DFT results

Crystal	Symmetry	System	Method	Remark	Result
monoclinic zirconium oxide	-	nitrogen–vacancy defect pair (N(O)–v(O)), lowest-energy structure taken separately for each charge	HSE06	not checked against measurements	change in defect formation energy at -1.5% volumetric strain under hydrostatic deformation, charge state -1, Fermi level at the VBM 26 meV; change in defect formation energy at +1.5% volumetric strain under hydrostatic deformation, charge state -1, Fermi level at the VBM -14 meV; formation energy at -2% (001) biaxial strain relative to the unstrained crystal, charge state -1, Fermi level at the valence band maximum 144 meV; formation energy at +2% (001) biaxial strain relative to the unstrained crystal, charge state -1, Fermi level at the valence band maximum -122 meV; change in defect formation energy at -1% strain under uniaxial stress along [100], charge state -1, Fermi level at the VBM 54 meV; change in defect formation energy at +1% strain under uniaxial stress along [100], charge state -1, Fermi level at the VBM -54 meV
monoclinic hafnium dioxide	P2₁/c	titanium–oxygen defect pair (Ti(Hf)–Oᵢ), lowest-energy structure taken separately for each charge	HSE06	not checked against measurements	hydrostatic strain-induced shift in formation energy for charge state q = 0 at ΔV/V = -1.5% -69 meV; hydrostatic strain-induced shift in formation energy for charge state q = 0 at ΔV/V = +1.5% 54 meV; change in defect formation energy at -2% biaxial strain in the (001) plane for charge state 0 -169 meV; change in defect formation energy at +2% biaxial strain in the (001) plane for charge state 0 143 meV; change in defect formation energy at -1% strain under uniaxial stress along [100], charge state 0 -63 meV; change in defect formation energy at +1% strain under uniaxial stress along [100], charge state 0 64 meV
θ-Al2O3	C2/m	Si on Al's site next to a vacancy of O, in its lowest form at each charge	HSE06	not checked against measurements	change in defect formation energy at -1.5% volumetric strain under hydrostatic deformation, charge state -1, Fermi level at the VBM -5 meV; change in defect formation energy at +1.5% volumetric strain under hydrostatic deformation, charge state -1, Fermi level at the VBM -4 meV; formation energy at -2% (001) biaxial strain relative to the unstrained crystal, charge state -1, Fermi level at the valence band maximum -61 meV; formation energy at +2% (001) biaxial strain relative to the unstrained crystal, charge state -1, Fermi level at the valence band maximum -53 meV; change in defect formation energy at -1% strain under uniaxial stress along [100], charge state -1, Fermi level at the VBM 22 meV; change in defect formation energy at +1% strain under uniaxial stress along [100], charge state -1, Fermi level at the VBM -27 meV
Mo	Im-3m	Si on Mo's site	GGA-PBEsol	this method missed its lab check	formation energy relative to the unstrained crystal at -1.5% hydrostatic volume strain -91 meV; formation energy relative to the unstrained crystal at +1.5% hydrostatic volume strain 84 meV; change in defect formation energy at -2% biaxial strain in the (110) plane -152 meV; change in defect formation energy at +2% biaxial strain in the (110) plane 105 meV; formation energy change ΔE_form (uniaxial stress ∥ [100], -1% strain) -34 meV; formation energy change ΔE_form (uniaxial stress ∥ [100], +1% strain) 22 meV
α-titanium	P6₃/mmc	substitutional zirconium dopant (Zr(Ti))	GGA-PBEsol	this method missed its lab check	formation energy relative to the unstrained crystal at -1.5% hydrostatic volume strain 66 meV; formation energy relative to the unstrained crystal at +1.5% hydrostatic volume strain -64 meV; change in defect formation energy at -2% biaxial strain in the (001) plane 100 meV; change in defect formation energy at +2% biaxial strain in the (001) plane -106 meV; formation energy change ΔE_form (uniaxial stress ∥ [100], -1% strain) 14 meV; formation energy change ΔE_form (uniaxial stress ∥ [100], +1% strain) -16 meV
orthorhombic disilicon dinitride oxide	Cmc2₁	missing oxygen atom (v(O)), lowest-energy structure taken separately for each charge	HSE06	not checked against measurements	change in defect formation energy at -1.5% volumetric strain under hydrostatic deformation, charge state +2, Fermi level at the VBM 33 meV; change in defect formation energy at +1.5% volumetric strain under hydrostatic deformation, charge state +2, Fermi level at the VBM -63 meV; formation energy at -2% (001) biaxial strain relative to the unstrained crystal, charge state +2, Fermi level at the valence band maximum -89 meV; formation energy at +2% (001) biaxial strain relative to the unstrained crystal, charge state +2, Fermi level at the valence band maximum -226 meV; change in defect formation energy at -1% strain under uniaxial stress along [100], charge state +2, Fermi level at the VBM -69 meV; change in defect formation energy at +1% strain under uniaxial stress along [100], charge state +2, Fermi level at the VBM 48 meV
beta-Si3N4	P63/m	interstitial Ag, in its lowest form at each charge	HSE06	not checked against measurements	change in defect formation energy at -1.5% volumetric strain under hydrostatic deformation, charge state +1, Fermi level at the VBM 99 meV; change in defect formation energy at +1.5% volumetric strain under hydrostatic deformation, charge state +1, Fermi level at the VBM -96 meV; formation energy at -2% (001) biaxial strain relative to the unstrained crystal, charge state +1, Fermi level at the valence band maximum 367 meV; formation energy at +2% (001) biaxial strain relative to the unstrained crystal, charge state +1, Fermi level at the valence band maximum -303 meV; E_form(ε = -1%) − E_form(ε = 0), uniaxial σ ∥ [100], q = +1, E_F = E_V, lowest-energy orientation 55 meV; E_form(ε = +1%) − E_form(ε = 0), uniaxial σ ∥ [100], q = +1, E_F = E_V, lowest-energy orientation -42 meV
zinc-blende boron nitride	-	chromium incorporated on the boron sublattice (Cr(B)), lowest-energy structure taken separately for each charge	HSE06	not checked against measurements	hydrostatic strain-induced shift in formation energy for charge state q = 0 at ΔV/V = -1.5% 396 meV; hydrostatic strain-induced shift in formation energy for charge state q = 0 at ΔV/V = +1.5% -386 meV; formation energy relative to the unstrained crystal at -2% biaxial strain in the (001) plane, most stable orientation, defect charge 0 724 meV; formation energy relative to the unstrained crystal at +2% biaxial strain in the (001) plane, most stable orientation, defect charge 0 -911 meV; change in defect formation energy at -1% strain under uniaxial stress along [110] for charge state 0, most favorable orientation 163 meV; change in defect formation energy at +1% strain under uniaxial stress along [110] for charge state 0, most favorable orientation -296 meV
hexagonal lanthanum(III) oxide	P3̄m1	titanium incorporated on the lanthanum sublattice (Ti(La)), lowest-energy structure taken separately for each charge	HSE06	the supercell may bias an open shell's anisotropy; not checked against measurements	change in defect formation energy at -1.5% volumetric strain under hydrostatic deformation, charge state +2, Fermi level at the VBM 22 meV; change in defect formation energy at +1.5% volumetric strain under hydrostatic deformation, charge state +2, Fermi level at the VBM -38 meV; formation energy at -2% (001) biaxial strain relative to the unstrained crystal, charge state +2, Fermi level at the valence band maximum -236 meV; formation energy at +2% (001) biaxial strain relative to the unstrained crystal, charge state +2, Fermi level at the valence band maximum 314 meV; E_form(ε = -1%) − E_form(ε = 0), uniaxial σ ∥ [100], q = +2, E_F = E_V, lowest-energy orientation 30 meV; E_form(ε = +1%) − E_form(ε = 0), uniaxial σ ∥ [100], q = +2, E_F = E_V, lowest-energy orientation 18 meV
C	Fd-3m	Ge on C's site next to a vacancy of C, in its lowest form at each charge	HSE06	-	change in defect formation energy at -1.5% volumetric strain under hydrostatic deformation, charge state -2, Fermi level at the VBM 253 meV; change in defect formation energy at +1.5% volumetric strain under hydrostatic deformation, charge state -2, Fermi level at the VBM -253 meV; change in defect formation energy at -2% biaxial strain in the (001) plane, most favorable orientation, charge state -2, Fermi level at the VBM 282 meV; change in defect formation energy at +2% biaxial strain in the (001) plane, most favorable orientation, charge state -2, Fermi level at the VBM -1119 meV; E_form(ε = -1%) − E_form(ε = 0), uniaxial σ ∥ [110], q = -2, E_F = E_V, lowest-energy orientation -131 meV; E_form(ε = +1%) − E_form(ε = 0), uniaxial σ ∥ [110], q = -2, E_F = E_V, lowest-energy orientation -440 meV
L12 Al3Sc	Pm-3m	Mg on Sc's site	GGA-PBEsol	not checked against measurements	formation energy relative to the unstrained crystal at -1.5% hydrostatic volume strain 20 meV; formation energy relative to the unstrained crystal at +1.5% hydrostatic volume strain -22 meV; change in defect formation energy at -2% biaxial strain in the (001) plane 27 meV; change in defect formation energy at +2% biaxial strain in the (001) plane -58 meV; formation energy change ΔE_form (uniaxial stress ∥ [100], -1% strain) 7 meV; formation energy change ΔE_form (uniaxial stress ∥ [100], +1% strain) -11 meV
α-quartz silicon dioxide	P3₂21	rhenium incorporated on the silicon sublattice (Re(Si)), lowest-energy structure taken separately for each charge	HSE06	the supercell may bias an open shell's anisotropy; not checked against measurements	change in defect formation energy at -1.5% volumetric strain under hydrostatic deformation, charge state +2, Fermi level at the VBM 4 meV; change in defect formation energy at +1.5% volumetric strain under hydrostatic deformation, charge state +2, Fermi level at the VBM 4 meV; formation energy at -2% (001) biaxial strain relative to the unstrained crystal, charge state +2, Fermi level at the valence band maximum -59 meV; formation energy at +2% (001) biaxial strain relative to the unstrained crystal, charge state +2, Fermi level at the valence band maximum 97 meV; E_form(ε = -1%) − E_form(ε = 0), uniaxial σ ∥ [100], q = +2, E_F = E_V, lowest-energy orientation -17 meV; E_form(ε = +1%) − E_form(ε = 0), uniaxial σ ∥ [100], q = +2, E_F = E_V, lowest-energy orientation 39 meV
cubic yttrium(III) oxide	Ia3̄	fluorine–vacancy defect pair (F(O)–v(Y)), lowest-energy structure taken separately for each charge	HSE06	not checked against measurements	change in defect formation energy at -1.5% volumetric strain under hydrostatic deformation, charge state -2, Fermi level at the VBM 146 meV; change in defect formation energy at +1.5% volumetric strain under hydrostatic deformation, charge state -2, Fermi level at the VBM -158 meV; change in defect formation energy at -2% biaxial strain in the (001) plane, most favorable orientation, charge state -2, Fermi level at the VBM 48 meV; change in defect formation energy at +2% biaxial strain in the (001) plane, most favorable orientation, charge state -2, Fermi level at the VBM -413 meV; E_form(ε = -1%) − E_form(ε = 0), uniaxial σ ∥ [110], q = -2, E_F = E_V, lowest-energy orientation -25 meV; E_form(ε = +1%) − E_form(ε = 0), uniaxial σ ∥ [110], q = -2, E_F = E_V, lowest-energy orientation -104 meV
zinc-blende gallium(III) arsenide	-	nitrogen–hydrogen defect pair (N(As)–Hᵢ), lowest-energy structure taken separately for each charge	HSE06	-	hydrostatic strain-induced shift in formation energy for charge state q = 0 at ΔV/V = -1.5% -79 meV; hydrostatic strain-induced shift in formation energy for charge state q = 0 at ΔV/V = +1.5% 73 meV; formation energy relative to the unstrained crystal at -2% biaxial strain in the (001) plane, most stable orientation, defect charge 0 -141 meV; formation energy relative to the unstrained crystal at +2% biaxial strain in the (001) plane, most stable orientation, defect charge 0 96 meV; change in defect formation energy at -1% strain under uniaxial stress along [110] for charge state 0, most favorable orientation -77 meV; change in defect formation energy at +1% strain under uniaxial stress along [110] for charge state 0, most favorable orientation -22 meV
rock-salt zirconium mononitride	-	molybdenum incorporated on the zirconium sublattice (Mo(Zr))	GGA-PBEsol	not checked against measurements	formation energy relative to the unstrained crystal at -1.5% hydrostatic volume strain -103 meV; formation energy relative to the unstrained crystal at +1.5% hydrostatic volume strain 99 meV; change in defect formation energy at -2% biaxial strain in the (001) plane -238 meV; change in defect formation energy at +2% biaxial strain in the (001) plane 202 meV; formation energy change ΔE_form (uniaxial stress ∥ [100], -1% strain) -48 meV; formation energy change ΔE_form (uniaxial stress ∥ [100], +1% strain) 43 meV
wurtzite gallium(III) nitride	P6₃mc	arsenic–boron defect pair (As(N)–B(Ga)), lowest-energy structure taken separately for each charge	HSE06	not checked against measurements	change in defect formation energy at -1.5% volumetric strain under hydrostatic deformation, charge state +2, Fermi level at the VBM 147 meV; change in defect formation energy at +1.5% volumetric strain under hydrostatic deformation, charge state +2, Fermi level at the VBM -151 meV; formation energy at -2% (001) biaxial strain relative to the unstrained crystal, charge state +2, Fermi level at the valence band maximum 316 meV; formation energy at +2% (001) biaxial strain relative to the unstrained crystal, charge state +2, Fermi level at the valence band maximum -118 meV; E_form(ε = -1%) − E_form(ε = 0), uniaxial σ ∥ [100], q = +2, E_F = E_V, lowest-energy orientation 57 meV; E_form(ε = +1%) − E_form(ε = 0), uniaxial σ ∥ [100], q = +2, E_F = E_V, lowest-energy orientation -78 meV